harmonic transition-state theory on r²SCAN+rVV10//rev-vdW-DF2 gives decomposition of surface-bound Ru(CH3NC(CH3)NCH2) to adsorbed Ru and adsorbed CH3NC(CH3)NCH2 on ruthenium (0001) (remark: the same calculation in rev-vdW-DF2 missed its lab check on barriers) a 200 °C forward rate constant, log10(k/s⁻¹) of 6.5, a 300 °C forward rate constant, log10(k/s⁻¹) of 7.6, a 400 °C forward rate constant, log10(k/s⁻¹) of 8.3 and a log10 of the site-normalized backward rate constant in s⁻¹ at unit coverages, 300 °C of 6.1. harmonic transition-state theory on optB88-vdW//rev-vdW-DF2 predicts that the reaction MoCp(CO)2(NO)* → Mo(cyclo[CCHCHCHCH])(CO)2(NO)* + H* on Mo(110) precovered with 4.6 H per nm² (1.75 nm² cell) (remark: the same calculation in rev-vdW-DF2 missed its lab check on clean surfaces' barriers; the barrier may be too high, as the path starts above the reactants' lowest state; may be too fast, as any rise to the separated fragments isn't counted) has a 200 °C forward rate constant, log10(k/s⁻¹) of -1.0, a 300 °C forward rate constant, log10(k/s⁻¹) of 1.6, a 400 °C forward rate constant, log10(k/s⁻¹) of 3.5 and a log10 of the reactive sticking probability at 300 °C, assuming no blocking by the layer of 0.0.